Calculated properties

| formula | case | functional | remark | initial-state O 1s binding-energy shift (relative to its element's mean in the defect-free film) [eV] | initial-state O 1s binding-energy shift (relative to the same atom without the defect) [eV] |
|---|---|---|---|---|---|
| amorphous In-Ga-Zn oxide (In:Ga:Zn = 1:1:2) | O atom (bonded to 1 In, 1 Ga and 2 Zn; 3.12 Å from the defect) at interstitial H (charge +1; as a hydroxyl; nearest metals Zn at 2.6 Å, In at 2.6 Å, In at 2.8 Å, Zn at 2.8 Å and Ga at 3.0 Å) | r²SCAN | not checked against measurements; a learned potential made the glass; without the cell's charged background, about 0.2 eV higher per unit of positive charge; with the core hole its sign may differ | 0.56 | -0.12 |